Calculated properties

3C-SiC, native C interstitial (C(i)), net spin 1 μB at charge +1 and 2 μB at charge 0 by HSE06 + one-dimensional multiphonon theory (remark: the spin is unsure; from an extrapolated curve; other routes probably dominate; such values missed their lab check badly, and real capture can be far faster) => hole-capture cross section of the 0 charge state at 300 K, direct multiphonon process 2.6e-20 cm², hole-capture cross section of the 0 charge state at 150 K, direct multiphonon process 1.9e-20 cm², hole-capture cross section of the 0 charge state at 450 K, direct multiphonon process 6e-20 cm², hole capture coefficient C_p at 300 K by direct multiphonon capture, initial charge state 0 2.3e-13 cm³/s, E_a(σ_p) near 300 K, q = 0 before capture 0.04 eV
wurtzite GaN in P63mc, Si substituting for Ga adjacent to a missing Ga atom (SiGa–VGa), net spin 1 μB at charge -1 and 0 μB at charge -2 by DD-r2SCAN + one-dimensional multiphonon theory with HSE06 coupling (remark: such values missed their lab check badly, and real capture can be far faster) => direct non-radiative multiphonon capture cross-section for electrons at 300 K, defect initially in charge state -1 3.5e-21 cm²
monoclinic Ga2O3, Be substituting for Ga (BeGa), on the Ga site with 4 O neighbours at a mean 1.84 Å, net spin 1 μB at charge 0 and 0 μB at charge -1 by r2SCAN + one-dimensional multiphonon theory with HSE06 coupling (remark: such values missed their lab check badly, and real capture can be far faster) => direct non-radiative multiphonon capture cross-section for electrons at 300 K, defect initially in charge state 0 1.2e-20 cm²
monoclinic ZrO2, Tc substituting for Zr (TcZr), net spin 3 μB at charge 0 and 2 μB at charge -1 by HSE06 + one-dimensional multiphonon theory (remark: such values missed their lab check badly, and real capture can be far faster) => direct non-radiative multiphonon capture cross-section for electrons at 300 K, defect initially in charge state 0 5.7e-16 cm², direct non-radiative multiphonon capture cross-section for electrons at 150 K, defect initially in charge state 0 6.3e-16 cm², direct non-radiative multiphonon capture cross-section for electrons at 450 K, defect initially in charge state 0 6.4e-16 cm², electron capture coefficient C_n at 300 K by direct multiphonon capture, initial charge state 0 3.8e-09 cm³/s, activation energy of the electron capture cross-section near 300 K, charge state 0 0.00 eV